According to HSE06 ΔSCF on r2SCAN+rVV10 geometries, an O atom (in ClMoO2; bonded to Mo; accepting an H bond from O) of the adsorbed product of the step O-H* + MoO2Cl2 → O-MoO2Cl* + HCl on hydroxylated anatase TiO2 (001) facet with 4.7 singly coordinated OH groups per nm² (surface concentration Γ = 0.78 nm⁻²) (remark: its lab check passed, but had no case like this; the real surface's full reconstruction is left out; the product may have lower forms) has a ΔBE(O 1s) vs. the substrate peak of 1.12 eV. According to HSE06 ΔSCF on r2SCAN+rVV10 geometries, an O atom (bonded to Ru; one of 3 alike) of intact adsorbed RuO4 on aminated (001) surface of monoclinic HfO2 with 3.8 bridging NH2 and 3.8 bridging OH groups per nm² (surface concentration Γ = 0.95 nm⁻²) (remark: not checked against measurements; the surface is metastable, as it has a lower form; less sure, as electrons probably drifted into a level that the hole pulls down) has a ΔBE(O 1s) vs. O bonded to Ru in RuO4(g) of -2.55 eV. At the PBEsol ΔSCF on HSE06 geometries level, an O atom (bonded to 2 Hf at 2.05 to 2.21 Å and 2 Zr at 2.14 to 2.83 Å; 4.9 Å from the defect's centre; 2.8 Å into the amorphous Hf0.5Zr0.5O2 from the interface) at an O vacancy (charge +2; 5.6 Å into the amorphous Hf0.5Zr0.5O2 from the interface) in a stack of amorphous Hf0.5Zr0.5O2 on an amorphous SiO2 substrate (remark: atoms' shifts narrowly missed their lab check; one small model of the interface; includes a wider rearrangement of the stack) shows an O 1s BE shift (reference: mean peak position inside the amorphous Hf0.5Zr0.5O2, defect absent) of 0.08 eV, an initial-state part of ΔE_B(O 1s) w.r.t. the mean E_B of interior sites in amorphous Hf0.5Zr0.5O2 with the defect absent of 0.06 eV and a screening contribution to the O 1s binding-energy shift with respect to the average inside the a-Hf0.5Zr0.5O2 without the defect of 0.02 eV. According to PBEsol ΔSCF on HSE06 geometries, an O atom (bonded to 3 Al at 1.78 to 1.92 Å; 2.7 Å from the defect's centre; 0.5 Å into the amorphous Al2O3 from the interface) at interstitial O (charge -2; 0.4 Å into the amorphous SiO2 from the interface) in a stack of amorphous Al2O3 on an amorphous SiO2 substrate (remark: atoms' shifts narrowly missed their lab check; one small model of the interface; includes a wider rearrangement of the stack; atoms move off their sites; a lower structure may be missing) has a XPS binding-energy shift of O 1s from the same atom's defect-free value of -1.80 eV, an O 1s core-level shift in the initial-state approximation, with respect to the same atom in the absence of the defect of -1.57 eV and a core-hole screening contribution to the O 1s shift with respect to the same atom in the absence of the defect of -0.23 eV. At the r2SCAN ΔSCF on r2SCAN+rVV10 geometries level, an O atom (in CO; bonded to C) of reacted Mo(CO)6 (split into C5MoO5 (on N and Si) and CO (on N and Si)) on adsorbate-free β-Si3N4(0001) (surface concentration Γ = 0.67 nm⁻²) (remark: not checked against measurements; the surface is metastable, as it has a lower form; other products may be lower; less sure, as electrons probably drifted into a level that the hole pulls down) shows a shift in O 1s binding energy from O bonded to C in gaseous hexacarbonylmolybdenum of -3.13 eV and a final-state (screening) part of the O 1s shift (relative to O bonded to C in gaseous hexacarbonylmolybdenum) of -1.10 eV. At the PBEsol ΔSCF on HSE06 geometries level, an O atom (bonded to 2 Si at 1.61 to 1.65 Å with an angle of 153°; 3.2 Å from the defect's centre; 0.4 Å into the amorphous SiO2 from the interface) at interstitial O (charge 0; 0.3 Å into the Si from the interface) in a stack of Si(110) with an overlayer of SiO2 (remark: atoms' shifts narrowly missed their lab check; one small model of the interface) shows a XPS binding-energy shift of O 1s from the same atom's defect-free value of -0.01 eV, an O 1s core-level shift in the initial-state approximation, with respect to the same atom in the absence of the defect of -0.02 eV and a core-hole screening contribution to the O 1s shift with respect to the same atom in the absence of the defect of 0.01 eV. According to HSE06 ΔSCF on r2SCAN geometries, the O atom (of those within 4 Å) whose 1s level changes most at interstitial H (charge -1) in amorphous In-Ga oxide (In:Ga = 1:2) (remark: not checked against measurements; a learned potential made the glass; without the cell's charged background, about 0.2 eV higher per unit of positive charge; some sites include a lasting rearrangement of the glass; most sites probably have a lower form) has a mean O 1s core-level binding-energy shift over 32 sites (relative to the O mean in the defect-free film) of -0.34 eV, an O 1s BE shift vs. the defect-free film's O mean (lowest of 32 sites) of -1.35 eV, a shift in O 1s core-electron binding energy (ΔCEBE) from the O average of the film without defects, maximum of 32 sites of 0.79 eV, a ΔE_B(O 1s) relative to the O average in the defect-free film (mean of the 3 sites coordinated to 3 Ga) of 0.20 eV, a ΔE_B(O 1s) averaged over the 6 sites with a first coordination shell of 2 In and 1 Ga, measured from the mean O value in the film without defects of -0.55 eV and a ΔE_B(O 1s) averaged over the 4 sites with a first coordination shell of 2 In and 2 Ga, measured from the mean O value in the film without defects of -0.23 eV. According to r2SCAN ΔSCF on r2SCAN+rVV10 geometries, an O atom (bonded to H and C; donating an H bond to O) of intact adsorbed acetylacetone (enol) on fluorinated wurtzite ZnO(10-10) with 11.9 F per nm² (surface concentration Γ = 0.75 nm⁻²) (remark: not checked against measurements; the surface is metastable, as it has a lower form; at best metastable, as a reacted form is lower; a bond of the surface opens) has an O 1s XPS binding-energy shift w.r.t. O bonded to H and C in gas-phase 2,4-pentanedione (Hacac) of 1.41 eV, an initial-state part of the O 1s shift (relative to O bonded to H and C in gaseous Hacac) of 2.58 eV and a final-state (screening) part of the O 1s shift (relative to O bonded to H and C in gaseous Hacac) of -1.17 eV. According to PBEsol ΔSCF on HSE06 geometries, an O atom (bonded to 2 Si at 1.60 to 1.62 Å with an angle of 131°; 5.0 Å from the defect's centre; 2.5 Å into the amorphous SiO2 from the SiO2/Hf0.5Zr0.5O2 interface nearest the channel's lower face) at an O vacancy (charge +2; 0.9 Å into the amorphous Hf0.5Zr0.5O2 from the SiO2/Hf0.5Zr0.5O2 interface nearest the channel's lower face) in a stack of Hf0.5Zr0.5O2/SiO2 on a (001)-oriented silicon substrate (remark: atoms' shifts narrowly missed their lab check; one small model of the interface; includes a wider rearrangement of the stack; atoms move off their sites) has a XPS binding-energy shift of O 1s from the same atom's defect-free value of -0.25 eV, an O 1s core-level shift in the initial-state approximation, with respect to the same atom in the absence of the defect of -0.38 eV and a core-hole screening contribution to the O 1s shift with respect to the same atom in the absence of the defect of 0.13 eV. At the r2SCAN ΔSCF on HSE06 geometries level, an O atom (bonded to 1 Si at 1.59 Å and 1 Hf at 2.08 Å with an angle of 143°; 3.4 Å from the defect's centre; 1.0 Å into the amorphous HfO2 from the interface) at a Si dangling bond (backed by two Si and one O) with P in place of the Si (charge -2; 0.4 Å into the Si from the interface) in a stack of HfO2 on Si(001) (remark: atoms' shifts narrowly missed their lab check; one small model of the interface; includes a wider rearrangement of the stack) shows a XPS binding-energy shift of O 1s from the same atom's defect-free value of -1.94 eV. At the r2SCAN ΔSCF on HSE06 geometries level, an added O atom (bonded to 2 Zn at 1.98 to 2.01 Å and 2 In at 2.13 to 2.29 Å; 0.8 Å into the amorphous In3GaZn2O8 from the interface) at interstitial O (charge -2; 0.8 Å into the amorphous In3GaZn2O8 from the interface) in a stack of amorphous HfO2 on an amorphous In3GaZn2O8 substrate (remark: atoms' shifts narrowly missed their lab check; one small model of the interface; includes a wider rearrangement of the stack) shows an O 1s BE shift (reference: mean peak position inside the amorphous In3GaZn2O8, defect absent) of -0.68 eV. At the r2SCAN ΔSCF on HSE06 geometries level, an O atom (bonded to 3 Si at 1.77 to 1.78 Å; 2.0 Å from the defect's centre; 5.9 Å into the amorphous SiO2 from the interface) at an O vacancy (charge +2; 5.7 Å into the amorphous SiO2 from the interface) in a stack of SiO2 on InGaZnO4 (both amorphous, model 2) (remark: atoms' shifts narrowly missed their lab check; one small model of the interface; atoms move off their sites) shows a XPS binding-energy shift of O 1s from the same atom's defect-free value of 3.58 eV. According to HSE06 ΔSCF on r2SCAN geometries, an O atom (neighbours Ga at 1.85 Å (which has 4 O), In at 2.10 Å (5 O), In at 2.30 Å (5 O); 2.93 Å from the defect) at an O vacancy holding one H (charge -1; as H on metal; the missing O was bonded to 2 In and 2 Ga; nearest metals In at 1.9 Å, Ga at 2.1 Å, In at 2.2 Å, Ga at 2.3 Å and Ga at 3.4 Å) in amorphous ternary oxide containing indium and gallium in a mole ratio of 2 to 1 (remark: not checked against measurements; a learned potential made the glass; it may ionize in a larger cell; metals trap two of the electrons, and in HSE06 such forms are almost never as stable as charge +1; includes a lasting rearrangement of the glass; without the cell's charged background, about 0.2 eV higher per unit of positive charge) has an O 1s chemical shift in binding energy, referenced to the average of all O sites in the defect-free film of -0.61 eV. At the HSE06 ΔSCF on r2SCAN geometries level, an O atom (neighbours Ga at 1.89 Å (which has 3 O), Ga at 1.89 Å (4 O), Zn at 1.95 Å (4 O); 3.06 Å from the defect) at an O vacancy (charge 0; the missing O was bonded to 3 Ga; nearest metals Ga at 1.3 Å, Ga at 1.8 Å, Ga at 2.9 Å, Zn at 3.4 Å and Ga at 3.5 Å) in amorphous ternary oxide containing gallium and zinc in a mole ratio of 2 to 1 (remark: not checked against measurements; a learned potential made the glass; includes a lasting rearrangement of the glass) shows an O 1s chemical shift in binding energy, referenced to the average of all O sites in the defect-free film of -0.49 eV. At the r2SCAN ΔSCF level, an O atom (neighbours In at 2.00 Å (which has 4 O), In at 2.13 Å (6 O), In at 2.14 Å (6 O); 2.74 Å from the defect) at an O vacancy (charge +2; the missing O was bonded to 4 In; nearest metals In at 2.3 Å, In at 2.5 Å, In at 2.5 Å, In at 2.7 Å and In at 3.7 Å) in In2O3 in the amorphous state (remark: not checked against measurements; a learned potential made the glass; without the cell's charged background, about 0.2 eV higher per unit of positive charge) shows an O 1s chemical shift in binding energy, referenced to the average of all O sites in the defect-free film of 0.28 eV. At the LAK ΔSCF on r2SCAN geometries level, an O atom (neighbours Zn at 1.95 Å (which has 4 O), Zn at 2.03 Å (4 O), Zn at 2.06 Å (4 O), In at 2.18 Å (6 O)) in amorphous ternary oxide containing indium and zinc in a mole ratio of 1 to 2 (defect-free, melt-quenched sample 6) (remark: not checked against measurements; a learned potential made the glass) shows an O 1s chemical shift in binding energy, referenced to the average of all O sites in the defect-free film of 0.31 eV. According to HSE06 ΔSCF on r2SCAN geometries, an O atom (of a hydroxyl; neighbours Zn at 1.99 Å (which has 4 O), Zn at 2.01 Å (4 O), Zn at 2.04 Å (4 O); H at 1.028 Å; 1.03 Å from the defect) at interstitial H (charge -1; as a hydroxyl; nearest metals Zn at 2.2 Å, Zn at 2.3 Å, Zn at 2.4 Å, Zn at 2.5 Å and Zn at 2.8 Å) in amorphous ternary oxide containing gallium and zinc in a mole ratio of 1 to 1 (remark: a learned potential made the glass; metals trap two of the electrons; includes a lasting rearrangement of the glass; without the cell's charged background, about 0.2 eV higher per unit of positive charge) has an O 1s chemical shift in binding energy, referenced to the average of all O sites in the defect-free film of 1.25 eV. According to LAK ΔSCF on r2SCAN geometries, an O atom (neighbours Ga at 1.88 Å (which has 4 O), Ga at 2.01 Å (5 O), In at 2.13 Å (5 O), In at 2.48 Å (5 O); 3.34 Å from the defect) at an O vacancy holding one H (charge +1; as H on metal; the missing O was bonded to 1 In, 1 Ga and 2 Zn; nearest metals In at 2.0 Å, Zn at 2.1 Å, Zn at 2.3 Å, Ga at 2.5 Å and In at 3.6 Å) in In-Ga-Zn oxide (amorphous, 3:2:1 metal atomic ratio) (remark: not checked against measurements; a learned potential made the glass; includes a lasting rearrangement of the glass; without the cell's charged background, about 0.2 eV higher per unit of positive charge) has an O 1s chemical shift in binding energy, referenced to the average of all O sites in the defect-free film of 0.92 eV. According to HSE06 ΔSCF, an O atom (bonded to 3 Al at 1.77 to 1.94 Å; 4.7 Å from the defect's centre; 3.6 Å into the amorphous Al2O3 from the interface) at an O vacancy with added 2 H (charge +4; 0.1 Å into the amorphous InGaZn4O7 from the interface) in a stack of amorphous Al2O3 on amorphous InGaZn4O7 (remark: atoms' shifts narrowly missed their lab check; one small model of the interface; includes a wider rearrangement of the stack; the passivant doesn't stay bonded at the defect) has an O 1s BE shift (reference: mean peak position inside the amorphous Al2O3, defect absent) of 0.87 eV. According to HSE06 ΔSCF on r2SCAN+rVV10 geometries, a surface O atom (bonded to H and 2 Al, and to Zr of the adsorbate; level with the adsorbate-free surface's top heavy atom) beside the adsorbed product of the step O-H* + O-ZrCl3* → (O)2ZrCl2* + HCl (earlier: ZrCl4 binds at O-H and loses Cl as HCl) on hydroxylated α-Al2O3(0001), with 15.3 bridging OH per nm² (coverage 0.73 per nm²) (remark: its lab check passed, but had no case like this; the product may have lower forms) has a ΔBE(O 1s) vs. the substrate peak of 2.17 eV. At the LAK ΔSCF on r2SCAN geometries level, an O atom (of a hydroxyl; neighbours Ga at 2.02 Å (which has 5 O), Ga at 2.03 Å (5 O); H at 0.973 Å; 0.97 Å from the defect) at interstitial H (charge -1; as a hydroxyl; nearest metals Ga at 2.3 Å, Ga at 2.5 Å, Ga at 2.6 Å, Ga at 2.7 Å and Ga at 2.9 Å) in amorphous ternary oxide containing indium and gallium in a mole ratio of 1 to 5 (remark: a learned potential made the glass; metals trap two of the electrons, and in HSE06 such forms are almost never as stable as charge +1; includes a lasting rearrangement of the glass; without the cell's charged background, about 0.2 eV higher per unit of positive charge) shows an O 1s chemical shift in binding energy, referenced to the average of all O sites in the defect-free film of 0.66 eV. At the PBEsol ΔSCF on HSE06 geometries level, an O atom (bonded to 1 Ga at 1.88 Å, 2 Zn at 1.95 to 2.05 Å and 1 In at 2.31 Å; 5.3 Å from the defect's centre; 6.9 Å into the amorphous In3GaZn2O8 from the other interface) at an O vacancy with added 2 F (charge 0; 6.6 Å into the amorphous In3GaZn2O8 from the interface) in a stack of amorphous Al2O3 on an amorphous In3GaZn2O8 substrate (remark: atoms' shifts narrowly missed their lab check; one small model of the interface; includes a wider rearrangement of the stack) shows an O 1s BE shift (reference: mean peak position inside the amorphous In3GaZn2O8, defect absent) of 1.09 eV, an initial-state part of ΔE_B(O 1s) w.r.t. the mean E_B of interior sites in amorphous In3GaZn2O8 with the defect absent of 0.97 eV and a screening contribution to the O 1s binding-energy shift with respect to the average inside the a-In3GaZn2O8 without the defect of 0.12 eV. At the HSE06 ΔSCF on r2SCAN geometries level, the Si_Zr–Ti_Zr pair in monoclinic ZrO2 in P21/c, No. 14 (charge 0, atom: O with 1 Si at 1.66 Å, 1 Zr at 2.20 Å and 1 Ti at 2.25 Å, 1.7 Å from the defect) (remark: such values missed their lab check) shows a ΔE_B(O 1s) relative to the same site in the perfect lattice of 0.79 eV and an O 1s binding energy minus its site-averaged value in the defect-free lattice of 0.54 eV. According to PBEsol ΔSCF on r2SCAN geometries, Be on Ga's site next to interstitial H in β-Ga2O3 in C2/m (charge 0, on the Ga site with 4 O at 1.84 to 1.87 Å, atom: O with 1 H at 0.97 Å, 1 Be at 1.94 Å and 2 Ga at 2.08 Å, 1.0 Å from the defect) (remark: such values missed their lab check) has a ΔE_B(O 1s) relative to the same site in the perfect lattice of 1.50 eV and an O 1s binding energy minus its site-averaged value in the defect-free lattice of 1.28 eV. At the HSE06 ΔSCF level, an O atom (bonded to 3 Al at 1.80 to 1.90 Å; 2.8 Å from the defect's centre; 1.0 Å into the amorphous Al2O3 from the interface) at an O vacancy with added F (charge +1; 0.9 Å into the amorphous Al2O3 from the interface) in a stack of amorphous Al2O3 on an amorphous InGaZnO4 substrate (remark: atoms' shifts narrowly missed their lab check; one small model of the interface; includes a wider rearrangement of the stack; atoms move off their sites) shows a XPS binding-energy shift of O 1s from the same atom's defect-free value of 1.68 eV. At the PBEsol ΔSCF on r2SCAN geometries level, an O atom (bonded to 1 Zr at 2.12 Å, 2 W at 2.15 to 2.17 Å and 1 La at 2.53 Å; bonded to the added La; 1.5 Å outside the electrode's outer plane that the polarization points towards) at La on Zr's site (2.7 Å into the orthorhombic Hf0.5Zr0.5O2 from the electrode's outer plane that the polarization points towards) in a stack of W(001)/orthorhombic Hf0.5Zr0.5O2/W(001) stack with 6.0 extra O atoms per nm² (remark: atoms' shifts narrowly missed their lab check; one small model of the interface; the stack has a lower, rebuilt form; includes a wider rearrangement of the stack) shows a XPS binding-energy shift of O 1s from the same atom's defect-free value of 0.46 eV, an O 1s core-level shift in the initial-state approximation, with respect to the same atom in the absence of the defect of 0.61 eV and a core-hole screening contribution to the O 1s shift with respect to the same atom in the absence of the defect of -0.15 eV. At the PBEsol ΔSCF on r2SCAN+rVV10 geometries level, an O atom (bonded to H and O, and to Ga of the surface) of intact adsorbed H2O2 on pristine GaAs(110) (surface concentration Γ = 0.74 nm⁻²) (remark: not checked against measurements; at best metastable, as a reacted form is lower; less sure, as electrons probably drifted into a level that the hole pulls down) shows an O 1s BE shift (ref. O bound to H and O in H2O2 gas) of -2.30 eV. According to LAK ΔSCF on r2SCAN geometries, an O atom (of a hydroxyl; neighbours Zn at 1.99 Å (which has 4 O), Zn at 2.01 Å (4 O), Zn at 2.03 Å (5 O); H at 0.985 Å; 0.99 Å from the defect) at interstitial H (charge +1; as a hydroxyl; nearest metals Zn at 2.4 Å, Zn at 2.4 Å, Zn at 2.4 Å, Ga at 2.6 Å and Zn at 2.8 Å) in amorphous ternary oxide containing gallium and zinc in a mole ratio of 1 to 2 (remark: a learned potential made the glass; includes a lasting rearrangement of the glass; without the cell's charged background, about 0.2 eV higher per unit of positive charge) has an O 1s chemical shift in binding energy, referenced to the average of all O sites in the defect-free film of 0.90 eV. According to PBEsol ΔSCF on r2SCAN+rVV10 geometries, a surface O atom (bonded to O and 5 La; 3.5 Å below the adsorbate-free surface's top heavy atom) beside reacted ClF3 (split into ClF2 (on La) and F (on La)) on hydroxylated h-La2O3(0001) with 10.0 OH nm⁻² (surface concentration Γ = 0.83 nm⁻²) (remark: its lab check passed, but had no case like this; one of several forms of this termination; the surface is metastable, as it has a lower form; the substrate's O line converged slowly; other products may be lower; a little less sure, as it converged slowly) has a ΔBE(O 1s) vs. the substrate peak of 2.97 eV. According to HSE06 ΔSCF on r2SCAN geometries, an O atom (of a hydroxyl; neighbours Zn at 1.90 Å (which has 4 O), Zn at 2.21 Å (5 O), In at 2.30 Å (6 O); H at 0.997 Å; 1.0 Å from the defect) at interstitial H (charge -1; as a hydroxyl; nearest metals Zn at 2.3 Å, Zn at 2.4 Å, Ga at 2.6 Å, Zn at 2.6 Å and In at 3.0 Å) in In-Ga-Zn oxide (amorphous, 1:3:6 metal atomic ratio) (remark: a learned potential made the glass; metals trap two of the electrons, and in HSE06 such forms are almost never as stable as charge +1; includes a lasting rearrangement of the glass; without the cell's charged background, about 0.2 eV higher per unit of positive charge) has an O 1s chemical shift in binding energy, referenced to the average of all O sites in the defect-free film of 0.13 eV. At the LAK ΔSCF on r2SCAN geometries level, an O atom (neighbours In at 2.14 Å (which has 5 O), In at 2.20 Å (6 O), In at 2.26 Å (6 O), In at 2.27 Å (5 O); 3.6 Å from the defect) at an O vacancy (charge +2; the missing O was bonded to 3 In; nearest metals In at 2.3 Å, In at 2.4 Å, In at 2.8 Å, In at 3.6 Å and In at 3.6 Å) in In-Ga-Zn oxide (amorphous, 4:1:1 metal atomic ratio) (remark: not checked against measurements; a learned potential made the glass; includes a lasting rearrangement of the glass; without the cell's charged background, about 0.2 eV higher per unit of positive charge) shows an O 1s chemical shift in binding energy, referenced to the average of all O sites in the defect-free film of 0.21 eV. At the r2SCAN ΔSCF level, an O atom (neighbours Zn at 2.00 Å (which has 4 O), Zn at 2.03 Å (4 O), In at 2.18 Å (6 O), In at 2.40 Å (6 O)) in amorphous In-Ga-Zn oxide (In:Ga:Zn = 5:1:6) (defect-free, quenched sample 6) (remark: not checked against measurements; a learned potential made the glass) shows an O 1s chemical shift in binding energy, referenced to the average of all O sites in the defect-free film of -0.20 eV.